Computed values

Crystal  Symmetry  Functional  DOS at the Fermi level [per eV per atom]
Ta$_5$Ga  Cmmm  r2SCAN meta-GGA  0.92
Ag4In5Ga  C2/m  r2SCAN meta-GGA  0.35
Ca$_5$Rh$_2$Zn$_5$  C2/m  r2SCAN meta-GGA  0.50
Ca$_4$Ag$_2$N  I4$_1$/amd  r2SCAN meta-GGA  0.59
Ni$_9$GaSn$_2$  P4/mmm  r2SCAN meta-GGA  0.50
BaIr$_2$Ga$_2$  I4/mmm  r2SCAN meta-GGA  0.22
Y$_3$Ni$_3$Ga  Cmcm  r2SCAN meta-GGA  0.72
LaMgRh$_2$Si$_2$  P-3m1  r2SCAN meta-GGA  0.45
ScNi$_5$  Cmmm  r2SCAN meta-GGA  0.71
Nb$_4$V$_3$Rh  P4/mmm  r2SCAN meta-GGA  0.88
Nd$_2$MgNi$_2$  P4/mbm  r2SCAN meta-GGA  0.69
Ba2NiRh  R3m  r2SCAN+rVV10  0.33
Pd$_7$CuP$_2$  I4/mmm  r2SCAN meta-GGA  0.45
CoNiZnAl  F-43m  r2SCAN meta-GGA  0.26
V$_3$Ir$_2$Pt  Imma  r2SCAN meta-GGA  0.74
BaPt$_2$InGa  P4/nmm  r2SCAN meta-GGA  0.50
PdZnInGa  I4mm  r2SCAN meta-GGA  0.37
La$_4$AgGaO  Cmcm  r2SCAN meta-GGA  0.27
Mn$_5$Ga  Cmmm  r2SCAN meta-GGA  0.51
Ir2PdGa3  P4/mmm  r2SCAN meta-GGA  0.21
cubic NbZnBa<sub>2</sub>O<sub>6</sub>  No. 225  r2SCAN meta-GGA  0.48
Sc$_2$MgNi$_3$  P4/mmm  r2SCAN meta-GGA  0.58
Ba$_8$Au$_2$P  C2/m  r2SCAN meta-GGA  0.69
LaIrGe$_3$  I4mm  r2SCAN meta-GGA  0.28
Ti$_5$Zn$_2$  C2/m  r2SCAN meta-GGA  0.83
Zn$_{12}$InAl$_6$  R-3m  r2SCAN meta-GGA  0.35
Ba$_7$Bi$_3$N$_2$  Cmmm  r2SCAN+rVV10  0.34
Zr$_2$TaC$_3$  I4/mmm  r2SCAN meta-GGA  0.21
CaPb$_3$  Pm-3m  r2SCAN meta-GGA  0.26
Cu$_3$AsS$_4$  I-42m  r2SCAN meta-GGA  0.033
Zn$_2$GaAl$_6$  C2/m  r2SCAN meta-GGA  0.36
La$_2$Cu$_4$AuSi$_3$  P-4m2  r2SCAN meta-GGA  0.36